Simulation summary

1. orthorhombic LaCrO3 in Imma: PBEsol net magnetization 0.00 μB/atom
2. CuIn2Bi in R3m, +2.4% biaxial strain in the (0001) plane: PBEsol+D3(BJ) theoretical band gap 0.00 eV
3. trigonal Mn3Co5Ni2 in P3m1, at the lattice parameters of Mn3Co5Pd2: PBEsol average distance from each atom to its closest neighbor 2.472 Å, average distance from the Ni site to its 12 nearest neighbors 2.528 Å
4. orthorhombic La3Rh2InGa2 in Amm2: BEEF-vdW enthalpy of formation -0.68 eV per atom
5. tetragonal CaSn2Zn3O6 in P4mm: HSE06+D3(BJ) (remark: doubtful) theoretical band gap 0.71 eV
6. SrVF6 in R-3m: r2SCAN largest atomic spin magnetic moment 0.962 Bohr magnetons
7. InGa6P3Sb4 in R3m: PET-OMat-S (machine-learned potential) lowest q = 0 optical phonon frequency ν_opt (minus sign if imaginary) 26.06 cm^-1
8. tetragonal HfTiPd6 in P4/mmm: HSE06 theoretical band gap 0.00 eV